Computed values

DFT-HSE06 gives V_N near the interface of SiO₂ and Si₃N₄, with SiO₂ on top (6.2 Å into the amorphous Si3N4 from interface 2, at a site bonded to 3 Si) (remark: one site in one model; this method missed its lab check) an effective correlation energy U (charge -1) of 0.55 eV and an effective correlation energy U (charge -2) of -0.06 eV.
HSE06+rVV10 on r²SCAN+rVV10 geometries gives single Cu atom on freestanding monolayer 1H-WSe₂ with an O_Se substitutional defect in the upper face (where it lands from above, in a periodic sheet of 81 atoms) a highest filled level relative to the vacuum (on the atom's side) of -4.11 eV and a lowest empty level relative to the vacuum (on the atom's side) of -3.60 eV.
DFT-r2SCAN gives the 96 O atoms in low-density amorphous InGaZnO₄ (5.53 g/cm³) (defect-free, quenched sample 3) (remark: not checked against measurements; a learned potential made the glass) a mean initial-state O 1s binding-energy shift (of the 7 bonded to 2 Ga and 1 Zn, relative to the mean of all) of -0.05 eV, a mean initial-state O 1s binding-energy shift (of the 3 bonded to 2 Ga and 2 Zn, relative to the mean of all) of 0.24 eV, a mean initial-state O 1s binding-energy shift (of the 8 bonded to 1 Ga and 2 Zn, relative to the mean of all) of -0.28 eV, a mean initial-state O 1s binding-energy shift (of the 3 bonded to 1 Ga and 3 Zn, relative to the mean of all) of 0.49 eV, a mean initial-state O 1s binding-energy shift (of the 6 bonded to 2 In and 1 Ga, relative to the mean of all) of 0.00 eV and a mean initial-state O 1s binding-energy shift (of the 3 bonded to 2 In, 1 Ga and 1 Zn, relative to the mean of all) of 0.06 eV.
spin-polarized r²SCAN+rVV10 on geometries relaxed without spin gives a shorted metal-ferroelectric-metal structure of Pca2_1 ZrO₂(001) with Ti-terminated TiN(111) as top and bottom electrodes (8 cation planes thick, rock-salt TiN strained to fit the film, abrupt single-domain model, polarization counted from cubic fluorite) (remark: the same calculation in r2SCAN+rVV10 missed its lab check; a band edge is near the Fermi level in r2SCAN+rVV10, so carriers may spill into the film; includes any change in the interface's bonding) a change in the electron barrier on polarization switching (pointing away from the electrode minus toward it) of 0.57 eV.
ωB97M-V//ωB97X-D3(BJ) gives the unimolecular decomposition of the isolated FeI(CO) cation to FeI + CO⁺ (remark: not checked against measurements; a ground state's spin is unsure) a dissociation energy at 0 K of 7.90 eV.
a collision-limit estimate on CCSD(T)//PBE0-D3(BJ) gives the gas-phase reaction SnI3 → SnI2 + I (remark: not checked against measurements) a log10 of an upper bound on the high-pressure rate constant in s⁻¹ (200 °C) of 6.2, a log10 of an upper bound on the high-pressure rate constant in s⁻¹ (300 °C) of 8.0 and a log10 of an upper bound on the high-pressure rate constant in s⁻¹ (400 °C) of 9.3.
DFT-r2SCAN gives L12 Al₃Li (remark: not checked against measurements) a ballistic conductance per area (across the (001) plane) of 0.916 ×10¹⁵ S/m², a ballistic conductance per area (across the (110) plane) of 0.924 ×10¹⁵ S/m², a ballistic conductance per area (across the (111) plane) of 0.900 ×10¹⁵ S/m² and a ballistic conductance per area (mean over all planes) of 0.918 ×10¹⁵ S/m².
r²SCAN+rVV10 on r²SCAN geometries predicts that an extra Cu atom in amorphous GeS2 (mean over cells' lowest sites) (remark: not checked against measurements; a learned potential made the glass; the guest binds to a flaw of the glass in some cells; a charge between them is left out, as it didn't stay on the guest) has a transition level above valence band (+1/-1) of 0.61 eV.
HSE06 on r²SCAN+rVV10 geometries predicts that Pbcn-phase Hf₀.₅Zr₀.₅O₂ with Ce substituting 6.25% of the cations (clamped to the polar phase's (001) plane at 0% biaxial strain, in its own lowest orientation, one quasi-random Hf15Zr15Ce2O64 cell) (remark: not checked against measurements) has a highest filled level relative to the polar Pca21 film's (aligned at the anions) of -0.32 eV and a lowest empty level relative to the polar Pca21 film's (aligned at the anions) of -0.21 eV.
DFT-HSE06 gives interstitial lithium (Liᵢ) in zincblende GeSi (remark: a lower state may be missing; this method missed its lab check) a highest stable charge of 1 e and a lowest stable charge of 0.00 e.
optB88-vdW//rev-vdW-DF2 gives cyclopentadienyl transfer from adsorbed Al(N(CH₃)₂)(Cp) to the Al/Ni-terminated NiAl(110) surface to leave adsorbed Al(N(CH₃)₂) (remark: this method puts whole depositions too far uphill) a reaction energy (each species adsorbed separately) of 0.78 eV.
ωB97M-V//ωB97X-D3(BJ) predicts that gaseous MoI5 (name: molybdenum pentaiodide) (remark: not checked against measurements; unsure, as CCSD(T) disagrees) has an adiabatic electron affinity of 4.44 eV.
vdW-DF2 gives F(ads) on bare Ni(111), atomic adsorption (coverage 1.20 per nm²) (remark: the same calculation in r2SCAN+rVV10 missed its lab check) an adsorption energy (negative if bound) of -3.95 eV and an adsorption energy (against half a free F2 molecule) of -3.04 eV.
HSE06+rVV10 on r²SCAN+rVV10 geometries predicts that single Ag atom on freestanding pristine monolayer MoS₂ in the 1H phase (remark: not checked against measurements) has a barrier to pass through the sheet from where it lands of 6.03 eV.
ωB97M-V//ωB97X-D3(BJ) gives the gas-phase dissociative electron attachment e⁻ + ZnMe(OSiH3) → ZnMe + SiH3O⁻ (remark: not checked against measurements) a thermochemical threshold energy at 0 K of 1.50 eV.
scalar-relativistic r²SCAN predicts that a single gas-phase pair of neutral P and Bi atoms (lowest electronic state found, spin-unrestricted) (remark: spin-contaminated, so the true ground state's may differ) has a net number of unpaired spins (0.5 Å apart) of 2.
r²SCAN+rVV10//rev-vdW-DF2 predicts that HCOOH* on CH₂CHCH₂-precovered Rh(111), 3.0 CH₂CHCH₂ nm⁻² (1.01 nm² cell) (remark: the same calculation in rev-vdW-DF2 missed its lab check on clean surfaces; an adsorbed state may be short-lived; the slab's lower magnetic state isn't used) has a change in adsorption energy from the clean surface (positive if weaker) of 0.20 eV.
scalar-relativistic PBE0 predicts that a single gas-phase pair of neutral Fe and Pb atoms (lowest electronic state found, head-on collision, by centre-of-mass energy) (remark: not checked against measurements; lacks spin-orbit coupling, which matters here) has a distance of closest approach (at 1 eV) of 1.994 Å, a distance of closest approach (at 3 eV) of 1.882 Å, a distance of closest approach (at 10 eV) of 1.676 Å, a distance of closest approach (at 30 eV) of 1.436 Å and a distance of closest approach (at 100 eV) of 1.152 Å.
CCSD(T)//PBE0-D3(BJ) predicts that the gas-phase reaction Ir(MeCp)(C2H4)2 + NH3 → Ir(NH2)(C2H4)2 + MeCpH (remark: not checked against measurements; the saddle lies below the separated products; the barrier from the reactants' complex may be much higher) has an activation enthalpy at 298 K (one step, from separated reactants) of 157.4 kJ/mol.
scalar-relativistic CCSD(T) gives a single gas-phase pair of neutral Ga and Xe atoms (lowest electronic state found, classical scattering by the repulsive part of the potential, by centre-of-mass energy) (remark: not checked against measurements) a momentum-transfer cross section (at 100 eV) of 4.89 Å² and a momentum-transfer cross section (at 300 eV) of 3.00 Å².
r²SCAN+rVV10 gives a free-standing (110)-cut slab of CaF₂-type CeO₂ (Fm-3m) containing 5 cation planes (bare) (remark: the same calculation in HSE06 missed its lab check; the k-mesh can miss a band edge) an ionisation energy (from the bulk band edge, mean of both faces) of 5.48 eV.
DFT-r2SCAN gives sulfur incorporated on the oxygen sublattice (SO) in rhombohedral Pb₂ZrTiO₆ (lead zirconate titanate 50/50) (space group R3m, #160) (on the 9b site with 1 Ti + 1 Zr neighbours at a mean 2.05 Å) a distance from the S atom to its nearest neighbour, O (charge +6) of 1.52 Å, a displacement of the S atom from the lattice site (charge +6) of 2.06 Å, a distance from the S atom to its nearest neighbour, Ti (charge 0) of 2.30 Å and a displacement of the S atom from the lattice site (charge 0) of 0.21 Å.
ωB97M(2)//PBE0-D3(BJ) gives the gas-phase reaction AlF3 → AlF2 + F (remark: not checked against measurements) a bond dissociation enthalpy at 298 K of 632.5 kJ/mol.
rev-vdW-DF2 gives CH₂CH* + O* → CH₂C* + OH* on Cu(111) a C-H distance in the transition state (breaking bond) of 1.38 Å, a H-O distance in the transition state (forming bond) of 1.29 Å, a magnitude of the transition state's imaginary frequency (rigid slab) of 1533 cm-1, a net Bader charge on the adsorbate in the transition state of -1.15 e and a zero-point correction to the forward barrier of -0.15 eV.
r²SCAN on r²SCAN+rVV10 geometries predicts that a C atom (in C12H33HfN4; bonded to 3 H and C; C-C 1.51 Å) of reacted Hf(NEtMe)4 (turned into C12H33HfN4 (with H from the slab, on O)) on Si(100)-2×1 surface saturated with H–Si–Si–OH dimers, all oriented the same way within a row (coverage 0.42 per nm²) (remark: other products may be lower) has a Bader charge of C (ground state) of -0.03 e, a Bader charge of C (with the core hole, counting its charge) of -1.13 e and an adsorbate's gain of Bader electrons with the core hole (which overstates the charge transfer) of 0.08.
DFT-r2SCAN gives an O atom (bonded to 2 In and 1 Zn; 2.61 Å from the defect) at interstitial H (charge -1; as H on metal; nearest metals In at 1.9 Å, In at 1.9 Å, Zn at 2.8 Å, Zn at 2.9 Å and In at 3.1 Å) in amorphous In-Zn oxide (In:Zn = 5:1) (remark: not checked against measurements; a learned potential made the glass; usually not the lowest form at this charge; includes a lasting rearrangement of the glass; without the cell's charged background, about 0.2 eV higher per unit of positive charge; with the core hole its sign may differ) an initial-state O 1s binding-energy shift (relative to its element's mean in the defect-free film) of -0.51 eV and an initial-state O 1s binding-energy shift (relative to the same atom without the defect) of -0.43 eV.
DFT-r2SCAN predicts that an O atom (bonded to 1 Ga and 2 Zn; 2.16 Å from the defect) at interstitial H (charge -1; as a hydroxyl; nearest metals Ga at 2.5 Å, Ga at 2.6 Å, Zn at 2.7 Å, Zn at 2.7 Å and Zn at 3.0 Å) in amorphous In-Ga-Zn-O (In:Ga:Zn = 2:1:2) (remark: not checked against measurements; a learned potential made the glass; it may ionize in a larger cell; metals trap two of the electrons, and in HSE06 such forms are almost never as stable as charge +1; includes a lasting rearrangement of the glass; without the cell's charged background, about 0.2 eV higher per unit of positive charge; with the core hole its sign may differ) has an initial-state O 1s binding-energy shift (relative to its element's mean in the defect-free film) of 0.06 eV and an initial-state O 1s binding-energy shift (relative to the same atom without the defect) of 0.21 eV.
PBE0-D3(BJ)//ωB97X-D3(BJ) predicts that the gas-phase dissociative ionization e⁻ + VCl3(SMe) → VCl3 + SMe⁺ + 2 e⁻ (remark: not checked against measurements) has a thermochemical threshold energy at 0 K of 11.35 eV.
ωB97M-V/C-PCM//B3LYP-D4 predicts that the silicon wet-etch step in which aqueous H₃PO₄ breaks the Si-O bond of the model cluster SiH(SiH₃)₂-OH (3 further explicit waters, etchant at 1 mol/L, direct path with no adduct) (remark: this method missed its lab check; the change with temperature is unreliable) has a log10 of the Eyring rate per bond in s⁻¹ (80 °C, 1 mol/L of etchant) of 2.1 and a log10 of the Eyring rate per bond in s⁻¹ (160 °C, 1 mol/L of etchant) of 2.2.
transition-state theory with Eckart tunneling on ωB97M-V//ωB97X-D3(BJ) gives the gas-phase reaction SiCl3(CH2CH2CH3) + SiH3OSiOSiH3 → SiCl(OSiH3)2(SiCl2(CH2CH2CH3)) (second reactant: a molecular model of a twofold Si, which is a silylene; surface modeled: silica) (remark: not checked against measurements) a log10 of the reaction probability per collision (100 °C, high-pressure limit) of -14.2, a log10 of the reaction probability per collision (200 °C, high-pressure limit) of -12.6, a log10 of the reaction probability per collision (300 °C, high-pressure limit) of -11.5 and a log10 of the reaction probability per collision (400 °C, high-pressure limit) of -10.8.
DFT-r2SCAN predicts that an In atom (neighbours O at 2.11, 2.13, 2.14, 2.14 and 2.33 Å; nearest metal Zn at 3.02 Å; 5.2 Å from the defect) at an O vacancy (charge +1; the missing O was bonded to 2 In and 1 Ga; nearest metals Ga at 1.6 Å, In at 2.0 Å, Zn at 3.2 Å, Zn at 3.3 Å and In at 3.3 Å) in amorphous In-Ga-Zn-O (In:Ga:Zn = 5:1:6) (remark: a learned potential made the glass; this form is never the stable one in HSE06) has a net s spin on the atom (in its PAW sphere) of 0.001 electrons, a net p spin on the atom (in its PAW sphere) of 0.001 electrons and a net d spin on the atom (in its PAW sphere) of 0.001 electrons.
TASK gives a Se vacancy with added 2 H near the interface of amorphous HfO2 on monolayer WSe2 (1.6 Å into the monolayer WSe2 from interface 1) (remark: one site in one model; shallow levels aren't counted) a stable charge with the Fermi level at the VBM of monolayer WSe2 of 2 e and a stable charge with the Fermi level at the CBM of monolayer WSe2 of -1 e.